First-principles data

We ran transition-state theory on optB88-vdW//r2SCAN+rVV10 on the reaction [C4H9O3P]H* + Hf(MeCp)2Me(OMe) → [C4H9O3P]Hf(MeCp)2(OMe)* + CH4 (Hf(MeCp)2Me(OMe) = methoxo(methyl)bis(methylcyclopentadienyl)hafnium) at a full inhibitor layer of butylphosphonic acid (bound by BuPO3H2 + OH* → PC4H10O3* + H2O; 3.4 per nm²) on non-crystalline SiO$_2$ with 4.1 surface OH groups per square nanometer (1.45 nm² supercell, gas pressure 10 Pa) (remark: not checked against measurements; a spectator ligand has slipped on or left its metal; from a constrained structure, not a true saddle; one patch of a glass that a learned potential made; the separated products may be too high; the slab has a lower form; the top may be a constrained point on the way into the layer; with estimated vibrations) and found that its log₁₀ of the net reaction rate per surface site (s⁻¹) at 150 °C, side reactions ignored is -7.1, its log₁₀ of the net reaction rate per surface site (s⁻¹) at 250 °C, side reactions ignored is -6.4 and its log₁₀ of the net reaction rate per surface site (s⁻¹) at 350 °C, side reactions ignored is -6.0.